With DFT-PBEsol, we obtain for ordered YSi0.75Ge0.25 (Cm) a lowest optical phonon frequency at Γ (imaginary shown as negative) of 111.1 cm^-1.